- free-standing (111) slab of monoclinic (P21/c) HfO2 with 5 cation layers, surface loading of 1 HF for every 49 Å² of each face: one-shot HSE06 on r2SCAN+rVV10 orbitals and geometries (remark: this method missed its lab check; sensitive to the arrangement of H; the k-mesh can miss a band edge) ionization energy (IE) from the bulk VBM to the mean vacuum level of the two faces 8.47 eV
- free-standing (001) slab of polar orthorhombic (Pca21) ZrO2 with 6 cation layers, polar axis c, 1×2 cell, with 2 × (OH⁻ added on the positive face and H⁺ added on the negative face), doped with 2 N for O and 1 O vacancy per 53 Å² cell, dopants in the outermost cation layer at the polarization's negative face: one-shot HSE06 on r2SCAN+rVV10 orbitals and geometries (remark: not checked against measurements; sensitive to the arrangement of H; the k-mesh can miss a band edge) ionization potential of the positively poled surface 7.05 eV, ionization potential of the negatively polarized surface 7.22 eV, depth of the conduction band minimum below the vacuum level of the positive polar face 2.22 eV, E_vac − E_CBM at the negative polar face 2.39 eV, calculated band gap (counting any surface states) 4.8 eV